{"formula": "trigonal TiMoN2", "sg": "P-3m1", "xc": "PET-MAD-S 1.6 (machine-learned potential)", "elastic constant C44 [GPa]": 233.2, "Poisson's ratio (Hill average)": 0.235, "longitudinal speed of sound in a polycrystal [km/s]": 8.518, "transverse speed of sound in a polycrystal [km/s]": 5.011, "elastic Debye temperature [K]": 770.2}
{"formula": "trigonal RuPd2NiSi2", "sg": "P3m1", "xc": "r2SCAN", "remark": "doubtful: it includes the strain energy of another functional's geometry", "energy of formation [eV/atom]": -0.38}